Formula & Space group & Case & Functional & Calculated energy gap [eV] \\
\hline
C$_5$H$_4$N$_2$O$_3$S$_2$ & P$\bar{1}$ & -3.6% (001) biaxial strain & rVV10 & 2.00 \\
CuNi$_5$Mn$_2$ & I4/mmm & - & DFT (LDA) & 0.00 \\
Ti$_3$PtS$_8$ & P$\bar{3}$m1 & same cell size and shape as Hf$_3$PtS$_8$ & HSE06+D3 & 1.13 \\
FeCoNi$_2$B$_4$ & Pm & -3% strain applied along the [100] axis & DFT-PBEsol & 0.00 \\